First-principles data

According to PBEsol (partly with r2SCAN force constants) + T-matrix and Boltzmann transport, manganese incorporated on the germanium sublattice in zinc-blende Ge0.5Si0.5 [F-43m] (chemically ordered model, uncharged defects at 1E20/cm³, 3 unpaired e⁻ per defect) (remark: the same calculation in r2SCAN missed its lab check; leaves out scattering by the defect's spin or reorientation; rough, as its electronic state depends on the k-points; the real, disordered material conducts heat much less well) has an average defect scattering rate of 0.5 THz phonons from mass contrast alone of 0.00071 ns⁻¹, an average defect scattering rate of 1 THz phonons from mass contrast alone of 0.012 ns⁻¹, an average defect scattering rate of 1.5 THz phonons from mass contrast alone of 0.072 ns⁻¹, an average defect scattering rate of 2 THz phonons from mass contrast alone of 0.36 ns⁻¹, an average defect scattering rate of 3 THz phonons from mass contrast alone of 5.4 ns⁻¹ and an average defect scattering rate of 4 THz phonons from mass contrast alone of 8.6 ns⁻¹. According to r²SCAN, the complex formed by two interstitial oxygen atoms in Al (aluminium) [Fm-3m] (pair at 3.35 Å in a cell of 108 lattice sites, no bridging host atoms, 4 Al in the first shell of each O) (remark: not checked against measurements; may not be converged with the k-mesh) has a binding energy (positive for attraction) of 0.032 eV. At the transition-state theory on CCSD(T)//PBE0-D3(BJ) level, the gas-phase reaction GaH2(CF3) → GaH + CHF3 (remark: not checked against measurements) shows a log10 k_uni (s⁻¹) in the high-pressure limit at 200 °C of -13.1, a log10 k_uni (s⁻¹) in the high-pressure limit at 300 °C of -8.4 and a log10 k_uni (s⁻¹) in the high-pressure limit at 400 °C of -5.1. According to r2SCAN + Boltzmann transport with a constant mean free path, Cu6BaAs2 [P4/mmm] (r2SCAN-optimized geometry) (remark: this method missed its lab check) has a weak-field ordinary Hall coefficient at 295 K with the magnetic field along the a axis of 5.95 ×10⁻¹⁰ m³/C, an ordinary Hall resistivity per unit field ρH/B at 295 K for weak B along c (negative for electron-like conduction) of -1.91 ×10⁻¹⁰ m³/C and a directional mean of the ordinary Hall coefficient for ωcτ ≪ 1 at 295 K (RH < 0 for electrons) of 3.33 ×10⁻¹⁰ m³/C. At the r²SCAN level, an O atom (bonded to 2 In and 1 Ga; 3.72 Å from the defect) at an O vacancy (charge 0; the missing O was bonded to 1 In, 1 Ga and 1 Zn; nearest metals Ga at 1.4 Å, Zn at 2.0 Å, In at 2.0 Å, In at 3.3 Å and Zn at 3.4 Å) in a-InGaZnO (In:Ga:Zn = 2:3:1) (remark: not checked against measurements; a learned potential made the glass; with the core hole its sign may differ) shows an O 1s BE shift (initial state only) vs. mean O BE of the defect-free film of -0.03 eV and an initial-state O 1s core-level shift (CLS) from the same atom's binding energy in the pristine structure of 0.11 eV. At the r2SCAN-D4//ωB97X-D3(BJ) level, the gas-phase dissociative ionization e⁻ + VBr2 → VBr + Br⁺ + 2 e⁻ (remark: not checked against measurements) shows a 0 K thermochemical limit for the reaction of 15.94 eV. According to r2SCAN-D4//ωB97X-D3(BJ), the gas-phase ion-pair formation e⁻ + InCl2(NMe3) → InCl(NMe3)⁺ + Cl⁻ + e⁻ (remark: not checked against measurements) has a 0 K thermochemical limit for the reaction of 6.63 eV. At the rev-vdW-DF2 level, Cl adatom overlayer on Ir(111) (simulation cell of 1.03 nm² in the surface plane) shows a ΔEf per adsorbate at 9.7 nm^-2 vs. Cl2(g), mean of -1.48 eV, a ΔEf per adsorbate at 10.7 nm^-2 vs. Cl2(g), mean of -1.38 eV, a ΔEf per adsorbate at 11.6 nm^-2 vs. Cl2(g), mean of -1.28 eV and a ΔEf per adsorbate at 15.5 nm^-2 vs. Cl2(g), mean of -0.78 eV. According to HSE06 on r2SCAN geometries, HfO2 (hafnium(IV) oxide) [P2_1/c] (baddeleyite, a < b < c, β = 100°, (100) biaxial loading, εxx = εyy > 0, σzz = 0 with z normal to the plane) (remark: not checked against measurements; the functionals may not fail in the same way) has a biaxial σ_ideal (est. at r2SCAN peak strain) of 13.6 GPa. At the PBEsol level, m-HfO2 (space group P21/c) with substitutional Gd at 6.25% and Ti at 3.12% of cation sites plus charge-compensating vacancies at 1.56% of O sites (fully relaxed Hf29Gd2TiO63 supercell, one special quasi-random structure) shows a ⟨ε^S⟩, static relative permittivity of 18.5, a smallest principal component of the clamped static dielectric tensor of 15.8, an intermediate principal value of the clamped static dielectric tensor of 18.9 and a largest principal static dielectric constant at fixed strain of 20.8. At the r²SCAN level, a Zn atom (bonded to 4 O; 2.81 Å from the defect) at interstitial H (charge +1; as a hydroxyl; nearest metals Zn at 2.3 Å, Ga at 2.4 Å, Zn at 2.8 Å, Zn at 2.9 Å and Zn at 3.1 Å) in low-density a-InGaZnO4 (ρ = 5.53 g/cm³) (remark: not checked against measurements; a learned potential made the glass; without the cell's charged background, about 0.2 eV higher per unit of positive charge; with the core hole its sign may differ) shows a Zn 1s BE shift (initial state only) vs. mean Zn BE of the defect-free film of 0.12 eV and an initial-state Zn 1s core-level shift (CLS) from the same atom's binding energy in the pristine structure of 0.17 eV. According to ωB97M-V//ωB97X-D3(BJ), the gas-phase dissociation ZnEt2(py)⁻ → ZnEt(py) + C2H5⁻ (py: pyridine) (remark: not checked against measurements) has a dissociation energy at 0 K of 3.44 eV. At the PBEsol ΔSCF on r2SCAN+rVV10 geometries level, a surface Co atom (bonded to 7 Si, and to N of the adsorbate; 0.6 Å below the adsorbate-free surface's top heavy atom) beside intact adsorbed Co(CO)3(NO) on pristine CoSi2(111) terminated by a complete Si–Co–Si triple layer (adsorption density 0.91 nm⁻²) (remark: its lab check passed, but had no case like this; its calibration, in a metal, may not carry over; at best metastable, as a reacted form is lower) shows a Co 2p3/2 binding energy (referenced to the Fermi level, calibrated to one measured line) of 778.62 eV. According to r2SCAN+rVV10, polar orthorhombic (Pca21) HfO2 with Al on 6.25% of the cation sites and V on 6.25% of the cation sites (stress-free, one quasi-random Hf28Al2V2O64 cell) (remark: not checked against measurements; uncertain, as one strain is very soft) has a polycrystalline bulk modulus in the Hill approximation of 175 GPa and a GH of 83 GPa. According to RPBE//rev-vdW-DF2, the reaction MoH* + H* → Mo* + H2* on Si-terminated hexagonal MoSi2(10-11) (remark: probably too high; only an estimate, as no saddle converged) has an Ea relative to separately adsorbed reactants of 0.61 eV. According to HSE06, substitutional N on the O site in amorphous In-Zn-O (In:Zn = 1:3) (O site originally coordinated by three Zn at 1.95, 1.98 and 2.01 Å and one In at 2.22 Å) (remark: a learned potential made the glass; not checked against measurements, and a related check on crystals missed; the RPA puts such levels lower in energy; one site in one model) has a (−/+) transition level below the conduction band of 1.04 eV. At the PBE0-D3(BJ)/SMD//B3LYP-D4 level, the reaction in which the HF2⁻ anion in water splits the Si–N bond of Si(NH2)-NH at one vertex of a Si4(NH)6 cage mimicking silicon nitride (all other vertices bearing H) (3 additional explicit water molecules, 1 M etchant, associative mechanism) (remark: this method missed its lab check; ωB97M-V's Si-N barriers are far below those from measured etch rates) shows a Δ‡G at 25 °C (greatest increase from the reactants or any preceding local minimum) of 42.6 kJ mol⁻¹ and a log10 of the Eyring rate constant per bond (s⁻¹) at 25 °C and 1 M etchant of 5.3. According to r²SCAN, Cl on a Ru site at the Σ7 (321)[-111] symmetric tilt grain boundary of CsCl-structured RuAl (segregation site: most compressed Ru, boundary area per solute atom = 1.00 nm²) (remark: not checked against measurements) has a segregation energy from substitutional solution in the RuAl bulk (negative when the solute is bound) of -1.03 eV. At the ωB97M-V//r2SCAN+rVV10 level, the reaction O-[C3H9Si]* + MoCp2H2 → O-MoH(C5H5)2* + [C3H9Si]H (MoCp2H2 = bis(cyclopentadienyl)dihydridomolybdenum) at a full inhibitor layer of (dimethylamino)trimethylsilane (bound by SiMe3(NMe2) + H* → SiC3H9* + C2H7N; 2.7 per nm²) on a-Al2O3 slab with 7.2 surface OH per nm² (lateral cell area: 1.11 nm²) (remark: not checked against measurements; one patch of a glass that a learned potential made; the slab has a lower form) shows a reaction energy before product desorption, relative to the separated reactants of 1.03 eV and a reaction energy including product desorption, relative to the separated reactants of 1.54 eV. According to HSE06 on r2SCAN geometries, a Zn atom (bonded to 4 O; 2.40 Å from the defect) at interstitial H (charge -1; as a hydroxyl; nearest metals Zn at 2.4 Å, In at 2.4 Å, In at 2.8 Å, Zn at 3.0 Å and In at 3.0 Å) in a-InZnO (In:Zn = 1:2) (remark: such values missed their lab check; a learned potential made the glass; it may ionize in a larger cell; metals trap two of the electrons, and in HSE06 such forms are almost never as stable as charge +1) has a ⁶⁷Zn quadrupolar coupling constant C_Q of -19.1 MHz. According to PBEsol, the asymmetric 44.4° grain boundary (1 -11 5)/(-1 -1 1) (Σ21) in bcc W (remark: not checked against measurements) has a γGB of 2.69 J m⁻². At the r2SCAN+rVV10 level, wurtzite GaN with 8.33% Lu on the cation sublattice ((0001) layer biaxially strained by +1%, one quasi-random Ga44Lu4N48 structure, one polar domain) (remark: this method missed its lab check) shows an effective d33 of a film clamped by its substrate, along the film normal of 3.77 pm/V. At the PBEsol on r2SCAN+rVV10 geometries level, a free-standing (010) film of 6 cation layers cut from polar orthorhombic (Pca21) ZrO2 (polar axis c, with 2 × (O replaced by NH) on each face per 27 Å² cell) (remark: not checked against measurements) shows a surface energy per unit area (mean of both faces, relative to the crystal and free NH3 and H2O at 0 K) of 2.66 J m⁻², an energy with respect to the bulk monoclinic (P21/c) phase and isolated NH3 and H2O molecules at 0 K of 795.1 meV per cation, a parent bulk phase energy with the monoclinic (P21/c) bulk set to zero of 52.3 meV per cation and a reaction energy ΔE per replacement of O with NH on the pristine film, consuming NH3 and releasing H2O (negative if favourable) of 0.798 eV. According to HSE06 on r2SCAN geometries, an Mg atom inserted into amorphous GeO2 (EF = E_CBM − Eg/2) (remark: not checked against measurements; a learned potential made the glass) has an energetically favored charge state of 2 e. At the LDA level, wurtzite BeO with 50% Zn on the cation sublattice (zero stress, one Be24Zn24O48 special quasirandom structure (SQS), single-domain) (remark: not checked against measurements) shows a stress-form piezoelectric constant (e33) of 1.15 C/m², a stress-form piezoelectric constant (e31) of -0.46 C/m², a stress-form piezoelectric constant (e15) of -0.33 C/m² and an effective piezoelectric stress coefficient e31,f of a clamped film of -0.90 C/m². According to LAK on r2SCAN geometries, a Zn atom (bonded to 4 O; 3.61 Å from the defect) at interstitial H (charge -1; as H on metal; nearest metals In at 1.8 Å, In at 2.0 Å, In at 3.0 Å, Ga at 3.0 Å and Zn at 3.2 Å) in a-InGaZnO (In:Ga:Zn = 2:1:2) (remark: such values missed their lab check; a learned potential made the glass; usually not the lowest form at this charge) has a ⁶⁷Zn quadrupolar coupling constant C_Q of -14.4 MHz. At the LAK on r2SCAN geometries level, an O atom (bonded to 2 In and 1 Zn at 1.89 to 2.13 Å) in a-InGaZnO (In:Ga:Zn = 2:1:1) (undefected host, quenched structure no. 4) (remark: such values missed their lab check; a learned potential made the glass) shows a ¹⁷O quadrupolar coupling constant C_Q of 2.65 MHz. According to r2SCAN + a Boltzmann size-effect model, LuPd2Si2 [I4/mmm] ((110) top surface, current in that plane and perpendicular to [1-11], single crystal with fully diffuse surfaces) (remark: not checked against measurements; its bulk resistivity comes from a calculation that missed its lab check) has a thin-film resistivity at 295 K and 5 nm thickness of 28.6 μΩ cm, a thin-film resistivity at 295 K and 10 nm thickness of 23.8 μΩ cm and a thin-film resistivity at 295 K and 20 nm thickness of 21.2 μΩ cm. At the PBEsol level, hexagonal layered GaN with the atomic layers fixed flat (εxx = εyy = 0% referred to the wurtzite phase's (0001) plane) (remark: not checked against measurements) shows a film energy relative to the wurtzite-type film of 559.0 meV per formula unit. According to rev-vdW-DF2, substitutional Ni at the Ta site 3.3 Å below the Si-terminated TaSi2(10-12) surface has a signed vertical distance of Ni above the clean slab's top atoms of -3.58 Å, a distance of Ni from the ideal lattice position of 0.32 Å, a nearest Ni–Si separation of 2.42 Å, an AIM atomic charge q_Ni of -0.24 e and a largest shift in a host atom's position of 0.44 Å. At the r²SCAN level, a Ga atom (bonded to 4 O; 3.23 Å from the defect) at interstitial H (charge -1; as H on metal; nearest metals Ga at 1.6 Å, Ga at 2.2 Å, Ga at 3.2 Å, Ga at 3.3 Å and In at 3.4 Å) in amorphous In-Ga-Zn oxide (In:Ga:Zn = 1:4:1) (remark: such values missed their lab check; a learned potential made the glass; usually not the lowest form at this charge; includes a lasting rearrangement of the glass) shows a gallium-71 quadrupolar coupling C_Q of 19.1 MHz and an asymmetry parameter of the nuclear quadrupole interaction of 0.72. According to r²SCAN, titanium incorporated on the carbon sublattice in 3C-carborundum [F-43m] has a Q_Bader(Ti), q = +3 of 1.29 e, a Q_Bader(Ti), q = +2 of 1.24 e, a Q_Bader(Ti), q = +1 of 1.16 e and a Q_Bader(Ti), q = 0 of 1.02 e.